Computed values

N on O's site in amorphous InGaZnO4 of low density (4.75 g/cm³); r²SCAN (remark: a learned potential made the glass; not checked against measurements, and a related check on crystals missed; a single hole may be bound too weakly); σ of ε(+1/0) over sites: 0.39 eV; σ of ε(0/-1) over sites: 0.26 eV; standard deviation over sites of the (+1/0) transition level above the valence band maximum: 0.43 eV; standard deviation over sites of the (0/-1) transition level above the valence band maximum: 0.33 eV
wet-etch step in which aqueous F⁻ breaks the Ti-O bond of the TiO2 cluster model Ti(OH)2F-OTi(OH)3, 3 further explicit waters, etchant at 1 mol/L, a path on which the metal first binds the new group; LC-ωPBE-D3(BJ)/SMD//B3LYP-D4 (remark: this method missed its lab check; includes the metal's uptake of water; the metal may hold too few waters; forms with a further bridge, which can be much lower, were left out); relative Gibbs energy of the post-reaction complex (25 °C, separated reactants as zero): 5.1 kJ mol⁻¹
second intermediate in the aqueous cleavage of the Si-O bond of Si(OSiH3)2F-OSiH3 (a cluster model of SiO2) by water (helped by ethylenediamine), 3 further explicit waters, etchant at 1 mol/L, associative path; at this point: adduct; B3LYP-D4/C-PCM; Si–O_LG distance (LG: leaving group): 1.800 Å
aqueous-phase reaction SiH2(OH)-Si(GeH3)3 + H2O (Si–Si cleavage, SiGe cluster model), 3 further explicit waters, in pure water, an alternative to the lowest path found, associative path; ωB97M-V/SMD//B3LYP-D4 (remark: this method missed its lab check); Δ‡G at 25 °C (greatest increase from the reactants or any preceding local minimum): 93.1 kJ mol⁻¹
2H-MoTe2 (space group P6_3/mmc, no. 194), arsenic incorporated on the molybdenum sublattice; r2SCAN+rVV10; Bader charge of the As atom in charge state +1: -0.09 e; Bader charge of the As atom in charge state 0: -0.08 e; Bader charge of the As atom in charge state -1: -0.07 e; Bader charge of the As atom in charge state -2: -0.03 e
wurtzite-structure Al0.67Sc0.33N containing 4.17 at.% magnesium and 4.17 at.% hafnium relative to total cations, stress-free, one quasi-random Al28Sc16Hf2Mg2N48 cell, single domain; r2SCAN+rVV10 (remark: not checked against measurements); stiffness matrix element C11: 297 GPa; stiffness matrix element C12: 150 GPa; stiffness matrix element C13: 135 GPa; stiffness matrix element C33: 186 GPa; stiffness matrix element C44: 101 GPa
amorphous SiO2 of low density, one H2O molecule, at one cell's bottleneck, centred 3.04 Å from the nearest atom of the undisturbed glass, closest contact H to O 2.51 Å; transition-state theory on r2SCAN+rVV10 (remark: not checked against measurements; the glass is a bond-switching model; may hold only below about 10^5 Pa; one of the path's saddles is unconfirmed, so the barrier may be too low; a lower path may be missing; uncertain by an order of magnitude or more; a real film may be far more permeable); log₁₀ gas permeability in mol·m/(m²·s·Pa), that cell, dilute limit, 25 °C: -10.0
AlN(10-10) slab with 1.1 HF per nm² adsorbed on its originally bare surface, 0.93 nm² cell; r2SCAN+rVV10; mean net atomic charge (Bader) of added F with 1 Al neighbours: -0.90 e; d(F-Al), mean for added F bonded to 1 Al: 1.669 Å
free-standing (001) slab of monoclinic (P21/c) HfO2 with 6 cation layers, with 1 NH3 taken up on each face per 26 Å² cell; r2SCAN+rVV10 (remark: not checked against measurements); surface stress component parallel to the 5.09 Å lattice vector (positive = tensile): 0.68 N/m; surface stress component perpendicular to the 5.09 Å axis (positive in tension): 0.26 N/m; magnitude of the surface stress f_xy (x along the 5.09 Å cell edge): 0.93 N/m
Pd adatom on free-standing monolayer 2H-MoSe2; dielectric-dependent range-separated hybrid r2SCAN (remark: a charge is only barely stable); preferred charge state when the Fermi level lies at the middle of the band gap: 0.00 e; maximum stable defect charge q_max: 1 e; stable charge state, min.: 0.00 e
gas-phase reaction Si(NHiPr)(NMe2)3 → SiH(NMe2)3 + HN=CMe2; ωB97M-V//PBE0-D3(BJ) (remark: not checked against measurements); ΔH(298 K) of reaction: 152.1 kJ mol⁻¹; reaction free energy at 298 K and 1 bar: 95 kJ mol⁻¹; reaction free energy at 500 K and 1 bar: 55 kJ mol⁻¹; reaction free energy at 700 K and 1 bar: 16 kJ mol⁻¹
regular Hf-O bond near the interface of monoclinic HfO2(001) on amorphous SiO2, 0.3 Å into the monoclinic HfO2 from interface 1, total charge 0, reaction: Hf-O + H2 → Hf-H + H-O; r2SCAN + harmonic transition-state theory (remark: one path at one site in one model; only H's modes are counted; no tunnelling; not checked against measurements); forward-rate isotope ratio, H over D, at T = 125 °C: 1.4; forward-rate isotope ratio, H over D, at T = 400 °C: 1.7; kinetic isotope effect on the reverse rate constant, k_H/k_D, at 125 °C: 3.6; kinetic isotope effect on the reverse rate constant, k_H/k_D, at 400 °C: 2.3
[1-100](22-41) symmetric tilt GB (tilt axis, then GB plane) in hcp Hf; LAK + Landauer transport (remark: the same calculation in r2SCAN missed its lab check; may depend on the cell's size); area-specific resistance: 1.15 fΩ m²; average probability of electron reflection: 37.0 %; areal Landauer conductance: 0.3218 ×10¹⁵ S/m²
TaPtTe5 (space group Cmcm, no. 63), r2SCAN structure, axes a < b < c; r2SCAN+SOC (remark: without dispersion, so weakly bound layers or chains may lie too far apart); ρ₀λ product along a (constant mean free path approximation): 24.8 ×10⁻¹⁶ Ω m²; ρ₀λ product along b (constant mean free path approximation): 472 ×10⁻¹⁶ Ω m²; (ρ₀λ)_c, constant mean free path: 41.8 ×10⁻¹⁶ Ω m²; ρλ product (constant mean free path, from the direction-averaged conductivity): 45.2 ×10⁻¹⁶ Ω m²
removal of one neutral oxygen atom from gaseous MoO2FCl⁻ to leave MoOFCl⁻; ωB97M-V//ωB97X-D3(BJ) (remark: not checked against measurements; unsure, as CCSD(T) disagrees); E_diss at 0 K: 6.41 eV
Ni2Al3 (space group P-3m1), off-center F on Ni's site; RPBE (remark: not checked against measurements); relative formation energy of F (most stable site = 0) under extreme Ni-rich conditions, at which a native defect forms at no energy cost: 0.00 eV; relative formation energy of F (most stable site = 0) under extreme Al-rich conditions, at which a native defect forms at no energy cost: 0.00 eV; formation energy relative to the most stable F site, at the midpoint of the chemical potential range: 0.00 eV
the product complex of the gas-phase ligand exchange Nb(CH3)3Cl2 + AlH3 → NbH(CH3)2Cl2 + AlH2(CH3), singlet; ωB97X-D3(BJ); entropy minus the summed entropies of the isolated reactants, all at 1 bar and 298 K: -146.1 J/(mol K); bond length d_Nb–Al of the additional bond between the two reacting species: 2.95 Å; order of the additional niobium-aluminum bond between the two reacting species from Mayer analysis: 0.33; bond length d_Nb–H of the additional bond between the two reacting species: 1.81 Å; order of the additional niobium-hydrogen bond between the two reacting species from Mayer analysis: 0.58; bond length d_Cl–Al of the additional bond between the two reacting species: 2.25 Å
tetragonal (P42/nmc) ZrO2 with Ce on 12.5% of the cation sites, clamped to the polar phase's (111) plane at +2% biaxial strain, in its own lowest orientation, one quasi-random Zr28Ce4O64 cell; r2SCAN+rVV10 (remark: not checked against measurements; the tetragonal cell is distorted, and is tetragonal only on average); theoretical band-gap energy (counting any defect levels): 2.4 eV
bare MgO(100), surface Mg atom (bonded to 4 O, and to 2 F of the adsorbate; 0.2 Å above the adsorbate-free surface's top heavy atom) beside reacted F2 (split into 2 × F (on Mg)), coverage 0.71 per nm²; r2SCAN ΔSCF on r2SCAN+rVV10 geometries (remark: its lab check passed, but had no case like this; its calibration, in a metal, may not carry over; other products may be lower); Mg 2p3/2 core-level binding energy (CLBE, from the surface's pre-adsorption vacuum level, aligned to one measured peak): 54.13 eV
Cl/α-MoO3(010) (bare surface), coverage 0.77 per nm²; RPBE-D3//r2SCAN+rVV10 (remark: not checked against measurements); E_slab+ads − E_slab − E_ads,free: -0.14 eV; energy of adsorption from half an isolated Cl2 molecule: 1.16 eV
gaseous SnCl2(AsH3)⁻, doublet, in loosely held pieces, anion of: (arsine)dichlorotin; ωB97X-D3(BJ); shortest Sn–Cl distance: 2.477 Å; Sn–As interatomic distance: 3.650 Å
(221) twin grain boundary in MnP-structured NiSi; LAK + Landauer transport (remark: the same calculation in r2SCAN missed its lab check on pure metals' clean boundaries; a lower structure may exist); area-specific resistance: 1.74 fΩ m²; average probability of electron reflection: 51.3 %; areal Landauer conductance: 0.2950 ×10¹⁵ S/m²
zinc-blende SiGe (space group F-43m), vacancy of Si, an ordered alloy, charge -1, spin 3/2, about Td symmetry, nucleus: Si with 4 Ge at 2.40 to 2.41 Å, 6.17 Å from the atom with the most spin, mean of 12 alike; DD-PBE0 on HSE06 geometries; Voronoi atomic spin population ρ: 0.018 electrons
amorphous In-Zn oxide (In:Zn = 1:2), Zn atom (bonded to 4 O; 3.24 Å from the defect) at interstitial H (charge -1; as H on metal; nearest metals In at 1.9 Å, In at 1.9 Å, In at 3.1 Å, Zn at 3.1 Å and Zn at 3.2 Å); r²SCAN (remark: such values missed their lab check; a learned potential made the glass; usually not the lowest form at this charge); ⁶⁷Zn quadrupole coupling constant (C_Q): -18.9 MHz; EFG asymmetry parameter η: 0.81
a Si dangling bond (backed by two O and one Si) near the interface of SiO2 on Si(001) (model 2), 0.9 Å into the amorphous SiO2 from interface 1, total charge 0, reaction: Si-H + H′2 → Si-H′ + HH′; RPBE (remark: one path at one site in one model; the same calculation in HSE06 missed its lab check); forward activation energy: 2.28 eV; energy of the transition state relative to the final state: 2.48 eV; ΔE_rxn: -0.20 eV
an interstitial O2 molecule in amorphous In-Zn oxide (In:Zn = 1:1), at a site beside a void where it rests at charge 0 as a triplet O2 molecule, with O bonded to In at 2.39 Å, and O bonded to In at 2.64 Å, Fermi level at the conduction band minimum, against O2 gas; DD-PBE0 (remark: a learned potential made the glass; not checked against measurements, and a related check on crystals missed; without dispersion; one site in one model); E_form, charge state 0: 1.66 eV; E_form, charge state -1: 0.73 eV; E_form, charge state -2: 0.05 eV
aqueous VO(OH)2-OVO(OH)2 + H2O2 reaction (V–O cleaved, etchant O–O bond preserved, V2O5 cluster model), 3 further explicit waters, etchant at 1 mol/L, a path on which the metal first binds the new group; ωB97M-V/SMD//B3LYP-D4 (remark: this method missed its lab check; includes the metal's uptake of water; the metal may hold too few waters; forms with a further bridge, which can be much lower, were left out); relative Gibbs energy of TS4 (hydrogen transfer, 25 °C, separated reactants taken as zero): 27.6 kJ mol⁻¹; Gibbs energy of the fourth intermediate relative to the separated reactants (with the bond whole and a new group other than water on the metal, 25 °C): 20.8 kJ/mol; free-energy difference at 25 °C (fifth transition state, with V–O cleavage, minus separated reactants): 43.7 kJ mol⁻¹; relative Gibbs energy of the post-reaction complex (25 °C, separated reactants as zero): 21.2 kJ mol⁻¹
the gas-phase ion-pair formation e⁻ + InCl(NMe2)2 → In(NMe2)2⁺ + Cl⁻ + e⁻; B2GP-PLYP-D3(BJ)//ωB97X-D3(BJ) (remark: not checked against measurements; a ground state's spin is unsure); 0 K thermochemical threshold energy: 6.80 eV
IrF/IrSi(011), Si-terminated, axes b < a < c; r2SCAN+rVV10//rev-vdW-DF2 (remark: the same calculation in rev-vdW-DF2 missed its lab check); formation energy with Ir(s), HF(g) and H2(g) as reference states: 0.68 eV
CuAl2 (space group I4/mcm, no. 140), 0.2 at.% excess Cu; RPBE + transition-state theory with r2SCAN vibrations (remark: the same calculation in r2SCAN missed its lab check on diffusion in compounds; a lower path may exist); activation energy for net-transport (non-tracer) diffusion of whole formula units along the c axis at 300 °C: 1.49 eV; lg(D_∥c/(cm²/s)) for net, non-tracer transport of complete formula units, T = 100 °C: -22.5; lg(D_∥c/(cm²/s)) for net, non-tracer transport of complete formula units, T = 300 °C: -15.5; lg(D_∥c/(cm²/s)) for net, non-tracer transport of complete formula units, T = 400 °C: -13.5
clean Si(100)-p(2×2) with buckled dimers, surface Si atom (bonded to 3 Si, and to N of the adsorbate; 0.4 Å below the adsorbate-free surface's top heavy atom) beside intact adsorbed aniline, coverage 0.85 per nm²; r2SCAN ΔSCF on r2SCAN+rVV10 geometries; Si 2p3/2 core-level binding energy (CLBE, from the surface's pre-adsorption vacuum level, aligned to one measured peak): 105.11 eV; ΔE_B(Si 2p3/2) relative to the substrate line: 0.86 eV; Si 2p3/2 XPS shift due to initial-state effects, measured from the substrate's own peak: 0.84 eV; relaxation contribution to the Si 2p3/2 chemical shift with respect to the substrate peak: 0.02 eV
β-ZrF4 (100) facet, reaction Zr* + NH3(g) → Zr(NH3)* at a top Zr atom (originally bonded to 6 F), 1.54 nm² cell; ωB97M-V//r2SCAN+rVV10 (remark: not checked against measurements); ΔE_rxn for the ligand-uptake step: -1.59 eV